DFT results

ordered Ga₀.₅Al₀.₅N (P4/mmm, No. 123), biaxial ε_∥ = +1.2%, (001) plane
functional: DFT (PBEsol)
transverse acoustic velocity v_T in polycrystalline form: 5.541 km/s
Debye temperature from elastic constants: 875.7 K

BaAlSiH (P3m1, No. 156), ε_[0001] = -2.4%, uniaxial
functional: DFT (PBEsol)
transverse acoustic velocity v_T in polycrystalline form: 3.279 km/s
Debye temperature from elastic constants: 396.6 K

Cu₃Rh (Pm-3m, No. 221)
functional: PET-OMAD-S (machine-learned potential)
transverse acoustic velocity v_T in polycrystalline form: 2.358 km/s
Debye temperature from elastic constants: 345.5 K

ordered Na₀.₅Li₀.₅H (P4/mmm, No. 123)
functional: DFT (PBEsol)
transverse acoustic velocity v_T in polycrystalline form: 4.776 km/s
Debye temperature from elastic constants: 699.7 K

BaSrNBr (P2/m, No. 10)
functional: DFT (PBEsol)
transverse acoustic velocity v_T in polycrystalline form: 2.148 km/s
Debye temperature from elastic constants: 239.8 K

ordered Cd₀.₂₅Hg₀.₇₅S (Cm, No. 8)
functional: PET-OMAD-S (machine-learned potential)
transverse acoustic velocity v_T in polycrystalline form: 1.418 km/s
Debye temperature from elastic constants: 162.9 K

Sn3PbTe4 (Pm-3m)
functional: PET-OMAD-S (machine-learned potential)
transverse acoustic velocity v_T in polycrystalline form: 1.740 km/s
Debye temperature from elastic constants: 182.5 K

ordered LiZnAs₀.₅P₀.₅ (P-4m2, No. 115)
functional: PET-OMAD-S (machine-learned potential)
transverse acoustic velocity v_T in polycrystalline form: 3.296 km/s
Debye temperature from elastic constants: 429.4 K

ZrTa₂B₆ (R-3m, No. 166)
functional: PET-OMAD-S (machine-learned potential)
transverse acoustic velocity v_T in polycrystalline form: 4.369 km/s
Debye temperature from elastic constants: 682.1 K

TiSiC₂ (R3m, No. 160), biaxial ε_∥ = +0.75%, (0001) plane
functional: DFT (PBEsol)
transverse acoustic velocity v_T in polycrystalline form: 4.387 km/s
Debye temperature from elastic constants: 645.2 K

ordered Zr₀.₂₅Ti₀.₇₅O₂ (C222, No. 21)
functional: PET-OMAD-S (machine-learned potential)
transverse acoustic velocity v_T in polycrystalline form: 3.322 km/s
Debye temperature from elastic constants: 487.7 K

NbMo (Cmme)
functional: vdW-DF
transverse acoustic velocity v_T in polycrystalline form: 2.853 km/s
Debye temperature from elastic constants: 367.9 K
experimental value: Nb0.5Mo0.5 (alloy, bcc, Im-3m): Debye temperature 380 K (calorimetric)